Simulation summary

BCl₃* on Mo(321) | detailed balance with unit sticking on optB88-vdW//rev-vdW-DF2 (remark: the same calculation in rev-vdW-DF2 missed its lab check on binding energies; some starts fell apart, so it may be short-lived) | log10 of the thermal desorption rate constant k_des in s⁻¹ at 200 °C: -7.8 | log10 of the thermal desorption rate constant k_des in s⁻¹ at 300 °C: -3.7 | log10 of the thermal desorption rate constant k_des in s⁻¹ at 400 °C: -0.8
adsorbed H₂O on Si-terminated tetragonal MoSi₂(112) | detailed balance with unit sticking on optB88-vdW//rev-vdW-DF2 (remark: the same calculation in rev-vdW-DF2 missed its lab check on binding energies) | log10 of the thermal desorption rate constant k_des in s⁻¹ at 200 °C: 11.3 | log10 of the thermal desorption rate constant k_des in s⁻¹ at 300 °C: 11.9 | log10 of the thermal desorption rate constant k_des in s⁻¹ at 400 °C: 12.3
Si-terminated PtSi(011) with adsorbed cyclo[C(CH₃)(SiH₃)CHCHCHCH] (axes b < a < c) | detailed balance with unit sticking on rev-vdW-DF2 (remark: this method missed its lab check on binding energies) | log10 of the thermal desorption rate constant k_des in s⁻¹ at 200 °C: 0.0 | log10 of the thermal desorption rate constant k_des in s⁻¹ at 300 °C: 3.2 | log10 of the thermal desorption rate constant k_des in s⁻¹ at 400 °C: 5.5
CpH/W(110) | detailed balance with unit sticking on optB88-vdW//rev-vdW-DF2 (remark: the same calculation in rev-vdW-DF2 missed its lab check on binding energies) | log10 of the thermal desorption rate constant k_des in s⁻¹ at 200 °C: -7.5 | log10 of the thermal desorption rate constant k_des in s⁻¹ at 300 °C: -3.1 | log10 of the thermal desorption rate constant k_des in s⁻¹ at 400 °C: 0.0
Ru(C6H6)(chd) adsorbed on Ru(10-15), chd: 1,3-cyclohexadiene | detailed balance with unit sticking on r2SCAN+rVV10//rev-vdW-DF2 (remark: the same calculation in rev-vdW-DF2 missed its lab check on binding energies; some starts fell apart, so it may be short-lived) | log10 of the thermal desorption rate constant k_des in s⁻¹ at 200 °C: -32.3 | log10 of the thermal desorption rate constant k_des in s⁻¹ at 300 °C: -23.5 | log10 of the thermal desorption rate constant k_des in s⁻¹ at 400 °C: -17.3
SiFI₃ adsorbed on the Si-terminated C54 TiSi₂(111) surface | detailed balance with unit sticking on optB88-vdW//rev-vdW-DF2 (remark: the same calculation in rev-vdW-DF2 missed its lab check on binding energies) | log10 of the thermal desorption rate constant k_des in s⁻¹ at 200 °C: 9.9 | log10 of the thermal desorption rate constant k_des in s⁻¹ at 300 °C: 11.1 | log10 of the thermal desorption rate constant k_des in s⁻¹ at 400 °C: 11.9
Al(acac)Cl₂ adsorbed on Al/Ni-terminated NiAl(110), acac: acetylacetonate | detailed balance with unit sticking on optB88-vdW//rev-vdW-DF2 (remark: the same calculation in rev-vdW-DF2 missed its lab check on binding energies) | log10 of the thermal desorption rate constant k_des in s⁻¹ at 200 °C: 6.4 | log10 of the thermal desorption rate constant k_des in s⁻¹ at 300 °C: 8.4 | log10 of the thermal desorption rate constant k_des in s⁻¹ at 400 °C: 9.7
Ir(CH2CHCH2)(CO)3 adsorbed on Ir(211) | detailed balance with unit sticking on rev-vdW-DF2 (remark: this method missed its lab check on binding energies; some starts fell apart, so it may be short-lived) | log10 of the thermal desorption rate constant k_des in s⁻¹ at 200 °C: -22.3 | log10 of the thermal desorption rate constant k_des in s⁻¹ at 300 °C: -15.0 | log10 of the thermal desorption rate constant k_des in s⁻¹ at 400 °C: -9.8